According to HSE06+SOC, electrons in the conduction band of orthorhombic LaMg2TaN4 in Pmn21 has a peak relaxation-time-normalized power factor at 900 K with S at least 100 μV K⁻¹ in absolute value of 15 ×10¹⁰ W/(m K² s). According to r2SCAN+SOC, holes in SrPdSi in P213 (remark: The undoped crystal's own electrons and holes change the coefficient by 10 μV/K or more up to 10²¹ per cm³ at 300 K, up to 10²¹ at 600 K and up to 10²¹ at 900 K, and the second set's often at heavier doping and lower temperature too. Those values hang on the overlap, and on giving electrons and holes the same relaxation time. HSE06 gives these bands no gap) has a maximum PF/τ at 300 K of 1.4 ×10¹⁰ W/(m K² s), a maximum PF/τ at 600 K of 5.8 ×10¹⁰ W/(m K² s) and a maximum PF/τ at 900 K of 13 ×10¹⁰ W/(m K² s). According to HSE06+SOC, p-type conduction in tetragonal Tl2HgSnTe4 in I-42m has a maximum PF/τ at 300 K of 3.2 ×10¹⁰ W/(m K² s), a maximum PF/τ at 600 K of 8.5 ×10¹⁰ W/(m K² s) and a maximum PF/τ at 900 K of 16 ×10¹⁰ W/(m K² s). At the r2SCAN+SOC level, p-type conduction in tetragonal Hf2TiO6 in P42/mnm shows a maximum PF/τ at 300 K of 6.0 ×10¹⁰ W/(m K² s), a maximum PF/τ at 600 K of 16 ×10¹⁰ W/(m K² s) and a maximum PF/τ at 900 K of 28 ×10¹⁰ W/(m K² s). According to r2SCAN+SOC, p-type conduction in monoclinic Y2AgP2O in C2/m (remark: The undoped crystal's own electrons and holes change the coefficient by 10 μV/K or more up to 10¹⁹ per cm³ at 300 K, up to 10²⁰ at 600 K and up to 10²⁰ at 900 K, and the second set's often at heavier doping and lower temperature too. Those values, of which some even have their sign reversed, hang on the gap, and on giving electrons and holes the same relaxation time. r2SCAN usually makes a gap too narrow. HSE06 gives these bands a gap of 0.35 eV) has a maximum PF/τ at 300 K of 11 ×10¹⁰ W/(m K² s), a maximum PF/τ at 600 K of 23 ×10¹⁰ W/(m K² s) and a maximum PF/τ at 900 K of 35 ×10¹⁰ W/(m K² s). According to r2SCAN+SOC, electrons in the conduction band of baddeleyite-type NbON in P21/c has a maximum PF/τ at 300 K of 16 ×10¹⁰ W/(m K² s), a maximum PF/τ at 600 K of 38 ×10¹⁰ W/(m K² s) and a maximum PF/τ at 900 K of 51 ×10¹⁰ W/(m K² s). According to r2SCAN+SOC, electrons in the conduction band of tetragonal Ag2ZnGeSe4 in I-4 (remark: The undoped crystal's own electrons and holes change the coefficient by 10 μV/K or more up to 10¹⁸ per cm³ at 900 K, and the second set's often at heavier doping and lower temperature too. Those values hang on the gap, and on giving electrons and holes the same relaxation time. r2SCAN usually makes a gap too narrow. HSE06 gives these bands a gap of 1.23 eV) has a peak relaxation-time-normalized power factor at 900 K with S at least 100 μV K⁻¹ in absolute value of 6.0 ×10¹⁰ W/(m K² s). At the r2SCAN+SOC level, electrons in the conduction band of monoclinic Ga4SnS7 in Pc shows a peak relaxation-time-normalized power factor at 300 K with S at least 100 μV K⁻¹ in absolute value of 4.4 ×10¹⁰ W/(m K² s). According to r2SCAN+SOC, electrons in the conduction band of monoclinic B8O in Cm has a maximum PF/τ at 300 K of 11 ×10¹⁰ W/(m K² s), a maximum PF/τ at 600 K of 25 ×10¹⁰ W/(m K² s) and a maximum PF/τ at 900 K of 35 ×10¹⁰ W/(m K² s). According to HSE06+SOC, p-type conduction in double perovskite Ba2ScNbO6 has a maximum PF/τ at 300 K of 36 ×10¹⁰ W/(m K² s), a maximum PF/τ at 600 K of 66 ×10¹⁰ W/(m K² s) and a maximum PF/τ at 900 K of 82 ×10¹⁰ W/(m K² s). According to r2SCAN+SOC, p-type conduction in rhombohedral CuInTeS in R3m (remark: The undoped crystal's own electrons and holes change the coefficient by 10 μV/K or more up to 10²¹ per cm³ at 300 K, up to 10²¹ at 600 K and up to 10²¹ at 900 K, and the second set's often at heavier doping and lower temperature too. Those values, of which some even have their sign reversed, hang on the overlap, and on giving electrons and holes the same relaxation time. r2SCAN can close a real gap. HSE06 gives these bands no gap) has a maximum PF/τ at 300 K of 0.68 ×10¹⁰ W/(m K² s), a maximum PF/τ at 600 K of 2.1 ×10¹⁰ W/(m K² s) and a maximum PF/τ at 900 K of 2.2 ×10¹⁰ W/(m K² s). At the HSE06+SOC level, p-type conduction in cubic TiRhAs in F-43m shows a maximum PF/τ at 300 K of 16 ×10¹⁰ W/(m K² s), a maximum PF/τ at 600 K of 47 ×10¹⁰ W/(m K² s) and a maximum PF/τ at 900 K of 86 ×10¹⁰ W/(m K² s).